TlRa2SbO6 in Fm-3m by DFT-r2SCAN → mean atomic volume 15.4 Å3/atom
MnFeIr2 in P4/mmm, tetragonal by DFT-PBE → net magnetization 0.00 μB per atom
AgVF7 in C2/m by r2SCAN+U → calculated band-gap energy 0.90 eV
RbNaTe in Pbca, orthorhombic by DFT-r2SCAN → heat of formation -1.17 eV per atom
BiCoO3 in P1, triclinic by r2SCAN+U → heat of formation -1.21 eV per atom
NiAcO3 in Pm-3m, cubic by r2SCAN+U → heat of formation -2.48 eV per atom
LuAuSe2 in C2/m, monoclinic by r2SCAN+rVV10 → heat of formation -1.21 eV per atom
Sr3VHO4 in Pmmm by DFT-r2SCAN → heat of formation -2.60 eV per atom
Li2B2O in R-3m, rhombohedral by DFT-PBE → calculated band-gap energy 0.00 eV
In2CrTe3S in Pmmn, orthorhombic by DFT-r2SCAN → calculated band-gap energy 0.00 eV
Y5Pd4 in Cmcm, orthorhombic by DFT-r2SCAN → net magnetization 0.00 μB per atom
Na2CdS2 in P42/nmc, tetragonal by DFT-r2SCAN → net magnetization 0.00 μB per atom
B2As in C2/m, monoclinic by r2SCAN, on the structure from r2SCAN → electronic contribution to the dielectric constant (r2SCAN) 8.42
KCuHfS3 in Cmcm, orthorhombic by an optimally tuned hybrid (PBE-based, with a spin-orbit correction) → calculated lowest direct band gap minus fundamental band gap from the optimally tuned hybrid 0.05 eV
NaCeSe2 in R-3m, rhombohedral by DFT-r2SCAN → largest local moment 1.01 Bohr magnetons, μ_0M 0.00 T, energetic preference for ferromagnetism over the lowest-lying alternative ordering 0.0 meV per magnetic atom
GdYbTh2Si8 in P6/mmm, hexagonal by DFT-r2SCAN → density 7.22 g/cc, cohesion energy 5.19 eV per atom, total DOS at the Fermi energy 0.475 per eV per atom